DFT results

| Compound | Space group | System | Theory | Remark | Result |
|---|---|---|---|---|---|
| NiPtCuAl$_{3}$ | Pmm2 | at p = 5 GPa | r2SCAN | - | density of states within about 0.2 eV of the Fermi level 0.397 states/eV per atom |
| bcc columbium | - | - | rev-vdW-DF2 | - | density of states within about 0.2 eV of the Fermi level 1.585 states/eV per atom; mean Fermi velocity 5.425 10⁵ m/s |
| VFeGa | I4mm | - | r2SCAN+SOC | - | density of states within about 0.2 eV of the Fermi level 0.506 states/eV per atom |
| Ti$_{4}$O$_{5}$ | I4/m | -1% (001) biaxial strain | r2SCAN | - | density of states within about 0.2 eV of the Fermi level 0.397 states/eV per atom; energy relative to the unstrained cell 3.145 meV/atom; mean in-plane stress, positive in tension -5.234 GPa |
| LaSiBi$_{2}$ | P4/mmm | at the lattice parameters of LaGeBi$_{2}$ | r2SCAN | doubtful | density of states within about 0.2 eV of the Fermi level 0.639 states/eV per atom; mean Fermi velocity 6.831 10⁵ m/s |
| PtAlIn | P4/nmm | [100] axis strained uniaxially by +2.25% | r2SCAN-L | - | density of states within about 0.2 eV of the Fermi level 0.394 states/eV per atom; uniaxial stress, positive in tension 2.122 GPa |
| Au3Ge | Pm-3m | - | r2SCAN | - | density of states within about 0.2 eV of the Fermi level 0.284 states/eV per atom; mean Fermi velocity 9.500 10⁵ m/s; shear modulus (Hill average) 2.75 GPa; Young's modulus (Hill average) 8.18 GPa; energy relative to the Pmmn structure 49.17 meV/atom; Poisson's ratio (Hill average) 0.489 |
| Ni$_{2}$Cu$_{2}$InSn | P$\bar{6}$m2 | - | rSCAN | - | density of states within about 0.2 eV of the Fermi level 0.329 states/eV per atom |
| Mo$_{2}$Al$_{3}$ | I4/mmm | at the lattice parameters of Fe$_{2}$Al$_{3}$ | r2SCAN | doubtful | density of states within about 0.2 eV of the Fermi level 0.803 states/eV per atom |
| 1T-PtSe2 | P-3m1 | -0.5% uniaxial strain along [11-20] | HSE06+D3(BJ) | - | density of states within about 0.2 eV of the Fermi level 0.062 states/eV per atom |
| ZrNb$_{2}$C$_{2}$ | Immm | - | AM05 | - | density of states within about 0.2 eV of the Fermi level 0.314 states/eV per atom |
| W$_{2}$Ir$_{3}$Pt$_{3}$ | P$\bar{6}$m2 | at the lattice parameters of W$_{2}$Ir$_{3}$Co$_{3}$ | MS0 | - | density of states within about 0.2 eV of the Fermi level 0.720 states/eV per atom |
| Ca$_{3}$LaSe$_{4}$ | Cmmm | [010] axis strained uniaxially by -2.25% | PBEsol | - | density of states within about 0.2 eV of the Fermi level 0.257 states/eV per atom; energy relative to the unstrained cell 6.101 meV/atom; uniaxial stress, positive in tension -3.371 GPa |
| Ru$_{3}$CoAl$_{4}$ | Cmmm | - | SCAN | - | density of states within about 0.2 eV of the Fermi level 0.630 states/eV per atom |
| In$_{4}$Bi | P$\bar{3}$m1 | - | PBEsol | - | density of states within about 0.2 eV of the Fermi level 0.421 states/eV per atom |
| Sc$_{6}$AlGaO$_{2}$ | Fmmm | [010] axis strained uniaxially by -1.5% | vdW-DF-C09 | - | density of states within about 0.2 eV of the Fermi level 0.559 states/eV per atom |
| scandium monophosphide (ScP) | Pm$\bar{3}$m | - | PBEsol | - | density of states within about 0.2 eV of the Fermi level 0.677 states/eV per atom |
| GaBiO | R$\bar{3}$m | at the lattice parameters of FeBiO | GAM | - | density of states within about 0.2 eV of the Fermi level 0.323 states/eV per atom |
| MnCo$_{2}$InN | P4/mmm | [001] axis strained uniaxially by -1.6% | r2SCAN | - | density of states within about 0.2 eV of the Fermi level 0.454 states/eV per atom; spin polarisation near the Fermi level -56.22 %; largest spin moment on one atom 3.297 μB |
| Cu$_{3}$Co$_{4}$Ru | Cm | - | HSE06 | - | density of states within about 0.2 eV of the Fermi level 0.248 states/eV per atom; spin polarisation near the Fermi level -4.23 %; largest spin moment on one atom 2.169 μB |
| MgHg$_{2}$SeTe$_{2}$ | Immm | at the lattice parameters of MgCd$_{2}$SeTe$_{2}$ | HSE06 | - | density of states within about 0.2 eV of the Fermi level 0.285 states/eV per atom |
| VRuCoGa | P4mm | - | AM05 | - | density of states within about 0.2 eV of the Fermi level 0.961 states/eV per atom; mean Fermi velocity 1.555 10⁵ m/s; spin polarisation near the Fermi level 32.15 %; largest spin moment on one atom 0.601 μB |
| CoNiPt2 | P-6m2 | - | HSE06 | - | density of states within about 0.2 eV of the Fermi level 0.550 states/eV per atom; spin polarisation near the Fermi level -45.42 %; largest spin moment on one atom 2.382 μB |
| TaMoCo$_{3}$Ni$_{3}$ | Amm2 | - | optB88-vdW | - | density of states within about 0.2 eV of the Fermi level 0.650 states/eV per atom |
| Ru$_{4}$Cu | I4/m | [100]–[001] shear strain: +3.6% | r2SCAN | - | density of states within about 0.2 eV of the Fermi level 1.193 states/eV per atom; energy relative to the unstrained cell 9.125 meV/atom; shear stress 6.027 GPa |
| indium monobismuthide (InBi) | P4/nmm | - | WC | doubtful: the k-mesh, or the interpolation on it, may be too coarse | density of states within about 0.2 eV of the Fermi level 0.266 states/eV per atom; mean Fermi velocity 6.008 10⁵ m/s |
| Ge$_{3}$S$_{2}$Te$_{4}$ | P3m1 | at p = 4 GPa | N12-SX | - | density of states within about 0.2 eV of the Fermi level 0.431 states/eV per atom |
| Co$_{7}$Ga | I4/mmm | - | HSE06 | - | density of states within about 0.2 eV of the Fermi level 0.381 states/eV per atom; spin polarisation near the Fermi level -39.22 %; largest spin moment on one atom 2.017 μB |
| YScPt2 | P4/mmm | - | MS2 | - | density of states within about 0.2 eV of the Fermi level 0.579 states/eV per atom; mean Fermi velocity 6.572 10⁵ m/s |
| Nb4Fe5Ge | P4/mmm | - | MS-B86bl | - | density of states within about 0.2 eV of the Fermi level 0.787 states/eV per atom; spin polarisation near the Fermi level 32.09 %; largest spin moment on one atom 1.555 μB |
| NiAu$_{4}$ | I4/mmm | - | r2SCAN | - | density of states within about 0.2 eV of the Fermi level 0.466 states/eV per atom |
| HfZrTiTe$_{6}$ | Cm | [010] axis strained uniaxially by +2% | rev-vdW-DF2 | - | density of states within about 0.2 eV of the Fermi level 0.375 states/eV per atom; energy relative to the unstrained cell 2.236 meV/atom; uniaxial stress, positive in tension 1.276 GPa |